DFT results

Ca2FeVO6 (P21/c) by r2SCAN+U -> spacing between the uppermost valence band and the next one of like spin 0.00 eV
LiCeF5 (I41/a) by DFT-r2SCAN -> effective hole mass parallel to the ab plane 19 mₑ, hole effective mass along c 17 mₑ
BaMg2Al2N4 (Cm, no. 8) by DFT-r2SCAN -> modulus of elasticity in shear 94.4 GPa, Young's modulus 230 GPa, Poisson ratio (ν) 0.22, crystallographic density Dx 4.25 g/cm³, bulk modulus B 136 GPa, universal anisotropy index A^U 0.15
Na(NH3)2NH2 (C2221, no. 20) by r2SCAN+rVV10 -> mh* along b 2.2 mₑ, hole effective mass along c 13 mₑ, mh* (∥ a) 14 mₑ
Ba3Al2(HPO3)6 (R-3) by DFT-r2SCAN -> mn* parallel to the (001) plane 1.5 mₑ, c-axis electron effective mass 1.5 mₑ
PbZn(SO4)2 (R-3) by DFT-r2SCAN -> enthalpy of formation -1.56 eV atom⁻¹
V6AlAs (Pm-3, no. 200) by DFT-r2SCAN -> wavelength of the dip in R(λ) 550 nm, reflectance at the dip minimum 58 %
Na2InPuBr6 (R3) by r2SCAN+rVV10 -> saturation magnetization 0.18 T
Ta3V3B4 (Amm2, no. 38) by DFT-r2SCAN -> real part of the dielectric function at 633 nm 3.4, absorptive part ε2 of the complex permittivity for 633 nm light 23
Nb6FeNi (Pm-3, no. 200) by DFT-r2SCAN -> mean sphere-integrated spin moment per Fe atom 2.51 μB
Ac4Al3VO12 (Im-3m, no. 229) by r2SCAN+U shifted to the HSE06 gap -> long-wavelength refractive index 1.99, optical dielectric constant 3.98, refractive index at a wavelength of 589 nm 2.02, Abbe number 54, energy at which direct absorption first reaches 1 per micrometre 4.95 eV, calculated absorption onset relative to the band gap 1.90 eV
Ti3ZnCN (P-3m1) by DFT-r2SCAN -> avg. Bader charge (Ti) 1.58 e, avg. Bader charge (Zn) -0.91 e, avg. Bader charge (C) -1.95 e, avg. Bader charge (N) -1.88 e